First-principles data

[HSE06 on r2SCAN geometries] a-In–Ga–Zn–O with cation ratio In:Ga:Zn = 1:3:2, Ga atom (bonded to 4 O; 2.47 Å from the defect) at an O vacancy holding two H (charge +2; as one H on metal and a hydroxyl; the missing O was bonded to 2 In and 1 Ga; nearest metals Ga at 1.9 Å, In at 2.1 Å, In at 2.2 Å, Ga at 3.2 Å and Ga at 3.2 Å) (remark: such values missed their lab check; a learned potential made the glass): ⁷¹Ga QCC (C_Q) = 18.0 MHz
[LAK on r2SCAN geometries] low-density a-InGaZnO₄ (ρ = 4.75 g/cm³), Ga atom (bonded to 4 O; 2.45 Å from the defect) at an O vacancy holding two H (charge +2; as one H on metal and a hydroxyl; the missing O was bonded to 2 In and 1 Ga; nearest metals Ga at 1.7 Å, In at 2.0 Å, In at 2.4 Å, Ga at 3.3 Å and Zn at 3.8 Å) (remark: such values missed their lab check; a learned potential made the glass): ⁷¹Ga QCC (C_Q) = 14.5 MHz